Calculated properties

formula	space group	system	functional	remark	result
cubic Y2O3	-	vacancy–hydrogen defect pair (V_Y–H_i), charge -1, spin 1/2, on the Y site with 6 O at a mean 2.28 Å, about C1 symmetry, nucleus: O with 4 Y at 2.28 to 2.35 Å, 2.81 Å from the atom with the most spin	DD-PBE0 on HSE06 geometries	this charge is never the stable one	¹⁷O Fermi contact term -13.5 MHz; anisotropic ¹⁷O hyperfine coupling constant b (A∥ = a + 2b) -10.5 MHz; Voronoi spin population of the atom 0.059 electrons
a-In-Ga-O (cation ratio In:Ga = 3:1)	-	O atom (neighbours In at 2.06 Å (which has 6 O), In at 2.11 Å (6 O), In at 2.13 Å (6 O); 3.42 Å from the defect) at an O vacancy with one H 2.3 Å away (charge -1; as H on metal; the missing O was bonded to 3 In; the metals nearest to the vacant site are In at 1.3 Å, In at 2.0 Å, In at 2.5 Å, In at 3.7 Å and In at 3.8 Å)	LAK ΔSCF on r2SCAN geometries	not checked against measurements; a learned potential made the glass; the structure isn't a minimum in HSE06; it may ionize in a larger cell; metals trap two of the electrons, and in HSE06 such forms are almost never as stable as charge +1; without the cell's charged background, about 0.2 eV higher per unit of positive charge	core-electron binding energy shift ΔCEBE of O 1s from the O mean in the defect-free film -0.73 eV
second transition state of F⁻ attack on the InN model cluster InCl2(H2O)-NHIn(OH)2(H2O) in aqueous solution (In–N cleavage pathway)	-	3 further explicit waters, etchant at 1 mol/L, a path on which the metal first binds the new group; at this point: In-N breaks	B3LYP-D4/C-PCM	-	In(central)–N(leaving) bond length 3.045 Å; modulus of the imaginary frequency ωi 113 1/cm
amorphous Al2O3 on an amorphous InGaZnO4 substrate	-	In atom (bonded to 4 O at 2.07 to 2.25 Å; 2.3 Å from the defect's centre; 5.9 Å into the amorphous InGaZnO4 from the other interface) at an O vacancy (charge +2; 6.4 Å into the amorphous InGaZnO4 from the interface) in a stack	HSE06	one small model of the interface; includes a wider rearrangement of the stack; atoms move off their sites; the defect has rebonded away from its first site	In IAO charge (ground state) 1.10 e
SiH3SiHSiH3 adsorbed on Si-terminated C54-TiSi2(111) precovered with 5.9 I per nm²	-	1.36 nm² cell	r2SCAN+rVV10//rev-vdW-DF2	the same calculation in rev-vdW-DF2 missed its lab check on clean surfaces; the surface itself rearranges; the layer rearranges into a higher form than its reference, and a lower one may exist; the layer has a lower arrangement that the search missed	formation energy relative to SiH4(g) and H2(g) 0.05 eV; adsorption energy penalty vs. the clean surface (positive = weaker binding) 0.72 eV
saddle point on the gas-phase ligand-exchange path from Hf(CH3O)4 + SiH3N(CH3)2 to Hf(N(CH3)2)(CH3O)3 + SiH3OCH3	-	singlet reaction channel	ωB97X-D3(BJ)	-	length of the Hf-O bond being cleaved 3.60 Å; Mayer bond order of the breaking Hf–O bond 0.00; length of the Si-N bond being cleaved 2.85 Å; Mayer bond order of the breaking Si–N bond 0.09; r_Hf–N (forming bond) 2.07 Å; MBO(Hf···N) for the bond being formed 0.86
cluster of 4 iron atoms on hydroxylated monoclinic HfO2(-111) with terminal and bridging OH densities of 2.3 and 2.3 per nm²	-	most favorable stacked or standing-up configuration	r2SCAN+rVV10	-	minimum Fe–Fe distance within the cluster 2.26 Å; shortest bond length to surface O 1.92 Å; Bader net charge on the supported cluster (positive = electron-deficient) 0.52 e; Σm_Hirshfeld over the cluster atoms (spin only) 10.7 μB; E_adh, frozen free-cluster reference (positive = bound) 3.74 eV
A-La2O3	-	copper atom occupying a lanthanum lattice site (Cu_La), spin state with total moment 2 μB for defect charge +2 and 1 μB for defect charge +1	DD-r2SCAN	it has rearranged away from the named sites; the same atoms are lower as another defect; the host also self-traps holes; such values missed their lab check	optical ionization energy (vertical) for hole detrapping from charge +2 2.23 eV
near-interface N_O in an a-Al2O3/a-InGa3Zn2O8 stack	-	1.2 Å into the amorphous Al2O3 from interface 1, at a site bonded to 2 Al + 1 Ga, Fermi level at the VBM of amorphous InGa3Zn2O8, against N2 molecules and O2 molecules	HSE06	one site in one model; includes a wider rearrangement of the stack; not checked against measurements	ΔEf, charge state +3 0.42 eV
orthorhombic TiSi	Pnma, No. 62	Br bound to the Ti vacancy, Br (4 Si, 4 Ti neighbours), host Si moved off lattice sites, vacancy formation included, Br vs. Br2 gas, Ti vs. elemental Ti	r2SCAN+rVV10 on rescaled r2SCAN geometries	not checked against measurements	dissolution energy neglecting zero-point vibrations 5.11 eV; E_sol incl. r2SCAN ZPE 5.13 eV
h-BN	-	magnesium–vacancy defect pair (Mg_B–V_N), at the measured lattice, charge +1, spin 1/2, about Cs symmetry, nucleus: Mg with 3 N at 1.98 to 2.19 Å, part of the defect, 1.98 Å from the atom with the most spin	r2SCAN on HSE06 geometries	the isotropic part lacks core polarization	²⁵Mg isotropic hyperfine coupling constant 8.45 MHz; axial component b of the ²⁵Mg hyperfine tensor (A∥ = A_iso + 2b) -0.84 MHz
diamond-cubic Ge	Fd-3m	Al on Ge's site next to As on Ge's site, in its lowest form at each charge	r2SCAN	-	defect relaxation volume for q = 0 2.9 Å^3; slope of the defect formation energy versus biaxial strain in the (001) plane (tensile positive) for charge state 0 -17 meV/%; lowest slope of formation energy vs. tensile strain among defect orientations, uniaxial stress along [110], charge 0 -10 meV/%; strain derivative of the defect formation energy for uniaxial stress along [110] (tensile strain positive), charge state 0, maximum over defect orientations -6 meV/%
wurtzite ZnO alloyed with Li and Al at 8.33% and 8.33% of the cation sites, respectively	-	fully relaxed, one Zn40Li4Al4O48 SQS, uniform switching through the layered hexagonal (P6_3/mmc) structure	LDA	the same calculation in r2SCAN+rVV10 missed its lab check; real films switch at far lower fields	Ec (intrinsic, max. path slope, forward) 15.6 MV/cm; ideal coercive field from the steepest point of the switching energy profile, backward 14.7 MV/cm
amorphous In-Ga-Zn oxide (In:Ga:Zn = 1:2:1)	-	O atom (bonded to 3 Ga; 3.17 Å from the defect) at an O vacancy (charge +2; the missing O was bonded to 2 Ga and 1 Zn; nearest metals Zn at 2.1 Å, Ga at 2.3 Å, Ga at 2.9 Å, Ga at 3.0 Å and Zn at 3.7 Å)	r2SCAN	not checked against measurements; a learned potential made the glass; without the cell's charged background, about 0.2 eV higher per unit of positive charge; with the core hole its sign may differ	initial-state O 1s core-level binding energy shift relative to the O average in the defect-free film -0.24 eV; O 1s binding energy shift in the initial-state approximation, relative to the same atom without the defect -0.10 eV
one adsorbed Mg atom on an Fe(100) substrate	-	-	RPBE	the same calculation in r2SCAN+rVV10 missed its lab check on barriers	activation energy for adatom hopping along the easiest direction 0.234 eV; Ea (exchange mechanism, adatom with surface atom) 0.629 eV
reaction Ir(CH2CHCHCH2)(Cp)* → Ir(CH2CHCHCH2)* + (Cp)* on Ir(111) precovered with 5.6 NH per nm²	-	slab area 1.61 × 10⁻¹⁴ cm² per cell	harmonic transition-state theory on optB88-vdW//rev-vdW-DF2	the same calculation in rev-vdW-DF2 missed its lab check on clean surfaces' barriers; the layer rearranges into a lower form than its reference; the layer has a lower arrangement that the search missed; counts from the reactant's rearranged layer; the top may be too high, as its layer is in a higher form than the reactant's; the search may have missed a lower arrangement of the layer; DFT didn't follow the whole path; may be too fast, as any rise to the separated fragments isn't counted	log10 of the forward rate constant in s⁻¹ at 200 °C -11.7; log10 of the forward rate constant in s⁻¹ at 300 °C -7.5; log10 of the forward rate constant in s⁻¹ at 400 °C -4.5
gaseous Mo(CO)(PH3)	-	name: carbonyl(phosphine)molybdenum	r2SCAN-D4//ωB97X-D3(BJ)	not checked against measurements; a ground state's spin is unsure; the neutral has a lower form; this method's vertical and adiabatic electronic energies are in an impossible order, so at least one is poor	EA_ad (rearranged anion structure) 2.31 eV
TaC	Fm-3m	free-standing 0.64 nm thick (111) film, 5 atomic layers, both faces Ta-terminated	r2SCAN	this method missed its lab check on elements' work functions	WF 4.92 eV
an N dangling bond (backed by three Ga) with added H near the interface of Si3N4 on the polar faces of GaN	-	1.1 Å into the GaN from interface 2, the N face, (000-1), of GaN against Si3N4	r2SCAN	one site in one model; a lower structure may be missing; not checked against measurements	ΔE_rxn for passivation at EF = (EC + EV)/2 of GaN (molecular H2 reservoir, negative = exothermic) -2.21 eV
cubic Ru	Fm-3m, No. 225	pulled along [111] under a steady isostatic pressure of 8 GPa, otherwise free to deform, stress and strain zeroed after pressurization	r2SCAN	past the first instability in r2SCAN	shortest Ru–Ru bond length at peak stress among bonds present in the unstrained crystal 2.58 Å; d_max(Ru–Ru) at peak stress over the neighbour pairs of the undeformed lattice 3.00 Å
a-In-Zn-O (cation ratio In:Zn = 1:3)	-	In atom (with a share of the trapped electrons; neighbours O at 2.14, 2.15, 2.26 and 2.42 Å; nearest metal In at 2.84 Å; 2.02 Å from the defect) at an O vacancy holding one H (charge -1; as H on metal; the missing O was bonded to 3 In and 1 Zn; nearest metals In at 1.6 Å, In at 2.0 Å, Zn at 2.3 Å, In at 2.7 Å and In at 3.6 Å)	HSE06 ΔSCF on r2SCAN geometries	not checked against measurements; a learned potential made the glass; it may ionize in a larger cell; metals trap two of the electrons, and in HSE06 such forms are almost never as stable as charge +1; without the cell's charged background, about 0.2 eV higher per unit of positive charge	core-electron binding energy shift ΔCEBE of In 3d from the In mean in the defect-free film -0.63 eV
amorphous indium gallium zinc oxide with an atomic ratio of In:Ga:Zn = 5:1:6	-	O atom (bonded to 3 In and 1 Zn at 2.06 to 2.36 Å), pristine structure from quench run 6	r2SCAN with semicore states	such values missed their lab check; a learned potential made the glass	¹⁷O quadrupolar coupling constant C_Q 3.82 MHz
amorphous indium gallium zinc oxide with an atomic ratio of In:Ga:Zn = 1:4:1	-	O atom (bonded to 2 Ga; 2.61 Å from the defect) at an O vacancy holding one H (charge +1; as H on metal; the missing O was bonded to 2 Ga and 1 Zn; nearest metals Ga at 1.7 Å, Ga at 2.2 Å, Zn at 2.7 Å, Ga at 2.9 Å and Ga at 3.5 Å)	HSE06 on r2SCAN geometries	such values missed their lab check; a learned potential made the glass; the sign means little, as η is near 1	¹⁷O quadrupolar coupling constant C_Q 5.00 MHz
an extra Al atom in amorphous Hf2Si2O5N2	-	charge +3, mean over cells' lowest sites	r2SCAN	a learned potential made the glass	Bader charge on the Al atom 2.56 e; total magnetisation 0.0 μB